Calculated properties

Calculations on the band of the Si-H stretch of SiH bonded to two Cl and O (one mode per cell) at the reacting site after the step O-H* + SiHCl3 → O-SiHCl2* + HCl on a-SiO2 with 4.1 surface OH sites per nm² (1.5 nm² surface cell) with DFT (PBEsol) (remark: not checked against measurements; one small patch, and a learned potential made the glass; the product may have lower forms) yield an IR intensity per cell with the field normal to the surface of 7.0 km/mol.